Simulation summary

LiBa4Sb3O12 (Im-3m) was studied in r2SCAN, where its bandgap pressure coefficient αP equals 50.5 meV/GPa, its computed bandgap volume deformation potential αV equals -5.99 eV and its inverse volume compressibility equals 119 GPa.
Within r2SCAN+rVV10, RbBrCl2 (R-3m) is found to have a bandgap pressure coefficient αP of -42.5 meV/GPa, a computed bandgap volume deformation potential αV of 0.73 eV, a computed V(∂Eg^dir/∂V) of 0.30 eV and an inverse volume compressibility of 17.1 GPa.